Simulation summary

A sheet of ScCl3 (R-3) (4 layers) was studied in LDA, where its hole effective mass m$_{h}$* harmonically averaged over directions equals 3.395 m_0.